crystal & symmetry & case & theory & remark & result \\
\hline
Na2UF8 & I4/mmm & F vacancy & HSE & - & trap level E$_t$ − E$_v$ (+/0) 2.86 eV; trap depth E$_c$ − E$_t$ (+/0) 1.81 eV \\
HfTiO4 & P2/c & Cr on Hf's site & HSE & further charges may be stable & trap level E$_t$ − E$_v$ (2+/+) 0.76 eV; trap depth E$_c$ − E$_t$ (2+/+) 4.07 eV; trap level E$_t$ − E$_v$ (+/0) 1.06 eV; trap depth E$_c$ − E$_t$ (+/0) 3.77 eV; trap level E$_t$ − E$_v$ (0/-) 1.46 eV; trap depth E$_c$ − E$_t$ (0/-) 3.37 eV \\
m-hafnium(IV) oxide & - & (V$_\text{O}$–F$_\text{O}$) defect complex & PBE0 & at or just beyond a band edge in HSE06 & trap level E$_t$ − E$_v$ (2-/3-) 6.21 eV; trap depth E$_c$ − E$_t$ (2-/3-) 0.24 eV \\
SrTeSe$_3$ & Pnma, No. 62 & point defect V$_\text{Te}$ & r²SCAN+rVV10 with HSE06 band edges & - & trap level E$_t$ − E$_v$ (2+/0) 0.11 eV; trap depth E$_c$ − E$_t$ (2+/0) 0.23 eV \\